Computed values

Task: estimate the r2SCAN result for Nb4CoRh5 (space group P-1).
Answer: energy of formation -0.39 eV/atom

Q: What does HSE06 give for SrTe8Y6 (space group Fm-3m)?
A: The theoretical band gap is 0.00 eV.

Task: estimate the r2SCAN result for MoZr3 (space group P4/mmm).
Answer: states at the Fermi level 1.42 per eV per atom

Task: estimate the r2SCAN result for Y3Sc3NiTe2 (space group P-62m).
Answer: resistivity times mean free path along worst axis 43.4 ×10⁻¹⁶ Ω m² and spin polarisation of current 33 %

Q: What does r2SCAN give for F6IrSr (space group R-3)?
A: The hole mass (in the ab plane) is 15 m_e and the hole mass (along c) is 13 m_e.

Task: estimate the r2SCAN+U result for MnO8P2SrZn (space group P-1).
Answer: bulk modulus 84 GPa

Task: estimate the r2SCAN result for In2Mg9Zn (space group P4/mmm).
Answer: colour CIELAB (L*) 93, colour CIELAB (a*) 3, colour CIELAB (b*) 0.00 and colour CIELAB (C*) 3

Q: What does HSE06 give for CaMn2MoO12Ra4 (space group R3m)?
A: The theoretical band gap is 3.34 eV.

Task: estimate the r2SCAN result for Ni3Ti4 (space group R-3).
Answer: mean Bader basin volume (Ti) 11.2 Å³ and mean Bader basin volume (Ni) 17.3 Å³

Q: What does r2SCAN give for AsLiNpO (space group P4/nmm)?
A: The net moment is 0.75 μB/atom.

Task: estimate the r2SCAN result for Mg2Ag3Zn2 (space group C2/m).
Answer: quadrupole coupling size (Zn) 1.95 MHz and highest NQR line (Zn) 0.527 MHz

Task: estimate the r2SCAN+rVV10 result for BaHg2K2Se4 (space group C2/m).
Answer: field gradient Vzz (K) 0.73 ×10²¹ V/m², field gradient's asymmetry (K) 0.38, quadrupole coupling size (K) 1.07 MHz, highest NQR line (K) 0.548 MHz, field gradient Vzz (Ba) 8.92 ×10²¹ V/m² and field gradient's asymmetry (Ba) 0.22

Task: estimate the r2SCAN result for Co3Ni2 (space group P4/mmm).
Answer: mean Bader basin volume (Co) 10.5 Å³ and mean Bader basin volume (Ni) 10.9 Å³

Task: estimate the r2SCAN result for CsO4PaRb (space group I4mm).
Answer: theoretical band gap with spin-orbit coupling 0.00 eV

Task: estimate the r2SCAN result for In3Na4S8Sc (space group R-3m).
Answer: mean Bader basin volume (Na) 9.2 Å³, mean Bader basin volume (Sc) 10.2 Å³, mean Bader basin volume (In) 14.9 Å³ and mean Bader basin volume (S) 30.1 Å³

Task: estimate the r2SCAN result for GeHfY (space group I4/mmm).
Answer: states at the Fermi level 0.66 per eV per atom

Task: estimate the r2SCAN+U result for Ag3MnI2F6 (space group C2/m).
Answer: plasma frequency 1.51 eV, rms Fermi velocity 2.09 ×10⁵ m/s, resistivity times mean free path 50.6 ×10⁻¹⁶ Ω m², lowest plasma frequency 0.90 eV, highest plasma frequency 1.93 eV and resistivity times mean free path along best axis 33.5 ×10⁻¹⁶ Ω m²

Task: estimate the r2SCAN result for AgY2Zr (space group P4/mmm).
Answer: width of hyperbolic range 0.00 eV and mean interband ε2 from 800 to 2500 nm 38

Q: What does r2SCAN+U give for CsI8NpTl2 (space group P-1)?
A: The electrons per atom (filled shells, Cs 5p) is 6.0, the band centre from the Fermi level (filled shells, Cs 5p) is -8.46 eV, the electrons per atom (filled shells, Tl 6s) is 2.0, the band centre from the Fermi level (filled shells, Tl 6s) is -4.81 eV, the electrons per atom (filled shells, Tl 6p) is 0.9 and the electrons per atom (filled shells, Np 6d) is 2.3.

Q: What does r2SCAN give for Cu3InPd12 (space group P4/mmm)?
A: The volume is 14.6 Å³/atom.

Q: What does r2SCAN+SOC give for Cs2F6GaNa (space group R-3m)?
A: The valence spin splitting is 0.00 meV, the valence spin splitting coefficient α is 0.00 eV Å, the conduction spin splitting is 0.00 meV and the conduction spin splitting coefficient α is 0.00 eV Å.

Task: estimate the r2SCAN+rVV10 result for C14H26N2O8 (space group C2).
Answer: mean Bader basin volume (C) 7.8 Å³, mean Bader basin volume (H) 5.0 Å³, mean Bader basin volume (O) 16.3 Å³ and mean Bader basin volume (N) 12.2 Å³

Task: estimate the r2SCAN result for Ag10Mg6Zn (space group P-31m).
Answer: nearest neighbours (Mg–Ag) 2.74 Å, nearest neighbours (Ag–Ag) 2.81 Å and nearest neighbours (Mg–Zn) 2.97 Å

Q: What does r2SCAN+rVV10 give for BaH4Na2 (space group Cmcm)?
A: The field gradient Vzz (Na) is -1.26 ×10²¹ V/m², the field gradient's asymmetry (Na) is 0.56, the quadrupole coupling size (Na) is 3.18 MHz, the highest NQR line (Na) is 1.67 MHz, the field gradient Vzz (Ba) is -2.34 ×10²¹ V/m² and the field gradient's asymmetry (Ba) is 0.09.